DFT results

Compound & Symmetry & System & Method & Remark & Surface energy γ [J/m^2] \\
\hline
Li$_4$Ag$_2$InBi & R3m & (11$\bar{2}$0) slab, 4.6-Å-thick slab & DFT-PBEsol & - & 0.66 \\
FeB-type hafnium monosilicide & - & (100) slab, 3.4-Å-thick slab & rev-vdW-DF2 & doubtful: it includes the strain energy of another functional's geometry & 2.64 \\
ordered Sn$_{0.5}$Ge$_{0.5}$ & P6$_3$/mmc & (10$\bar{1}$0) slab, 17.8-Å-thick slab & PW91 & doubtful: it includes the strain energy of another functional's geometry & 0.35 \\
RhCo & R-3m & (10-10) surface, 5.3 Å film & DFT-PBEsol & doubtful: it includes the strain energy of another functional's geometry & 2.83 \\
ordered PbS$_{0.5}$Se$_{0.5}$ & R$\bar{3}$m & (11$\bar{2}$0) slab, 8.6-Å-thick slab & rev-vdW-DF2 & - & 0.43 \\
GeSi$_4$C & P3m1 & (11$\bar{2}$0) slab, 5.4-Å-thick slab & DFT-PBEsol & - & 0.82 \\
Mg$_2$Zn & C2/c & (001) slab, 10.0-Å-thick slab & MACE-MPA-0 (machine-learned potential) & - & 0.55 \\
Ru2Pt & C2/m & (110) surface, 10.4 Å film & DFT-PBEsol & - & 3.23 \\